Sr2Tl3GaP4 in Cm / PBEsol (remark: doubtful: it relaxed to a cell whose proportions differ from the given one's by over 8%) / E_f -0.44 eV per atom